Crystal; Symmetry; Method; Hubbard-I f-to-conduction-band excitation energy [eV]
La13Sm3Mg4Cu4; R3m; PBEsol; 5.4
Sm3Lu3MoTe2; P-62m, No. 189; PBEsol; 5.7
Eu3BO6; Cmc21, No. 36; PBEsol; 7.7
Sr2EuSbO6; R-3; PBEsol; 7.9